Simulation summary

Task: estimate the PBEsol result for a F substitutional on O in tetragonal CuSrO<sub>2</sub> (on 1 of 16 sublattice sites).
Answer: average DOS within approximately ±0.4 eV of the Fermi level 0.172 states/eV per atom

Q: What does HSE06 give for chalcopyrite InAgTe<sub>2</sub>?
A: The calculated maximum gap around the Fermi energy is 0.982 eV and the calculated highest occupied to lowest unoccupied eigenvalue gap is 0.982 eV.
Experimentally, InAgTe2 (I-42d) has a band gap of 0.95 eV (300 K, thermal gap).

Task: estimate the PBEsol result for Al<sub>2</sub>AgSrSi (No. 44).
Answer: average DOS within approximately ±0.2 eV of the Fermi level 0.218 states/eV per atom

Task: estimate the r2SCAN result for ScZr4Cu (P4/mmm).
Answer: average DOS within approximately ±0.2 eV of the Fermi level 1.155 states/eV per atom

Q: What does r2SCAN+D3(BJ) give for BiSbSeTe<sub>2</sub> (No. 8)?
A: The lattice constant a is 22.11 Å, the lattice parameter b is 4.247 Å, the c-axis lattice parameter is 10.50 Å, the mass per unit volume is 6.914 g/cc, the average nearest-neighbor distance ⟨d<sub>NN</sub>⟩ is 2.997 Å and the angle β between the conventional lattice vectors a and c is 103.6 °.

Task: estimate the EAM (force field) result for Ti<sub>4</sub>Pd<sub>3</sub>Ni (No. 8) (remark: doubtful).
Answer: volume per atom 16.1 Å³ per atom

Q: What does MACE-MPA-0 (machine-learned potential) give for the neutral Pb vacancy (site 4 of 4) in Pb<sub>6</sub>Se<sub>5</sub>Te (No. 47) (24-atom host supercell, chemical potentials taken from the elemental phases)?
A: The energy of formation is 1.85 eV.

Q: What does PBEsol give for a (110) slab of Zn<sub>5</sub>Ir<sub>4</sub> (No. 139) (film thickness 22.5 Å)?
A: The surface energy σ is 2.54 J/m2.